First-principles data

1. elementary step NH2* + * → NH* + H* on Al3Ti(110) with Al termination: RPBE//rev-vdW-DF2 transition-state energy relative to the adsorbed reactant 1.09 eV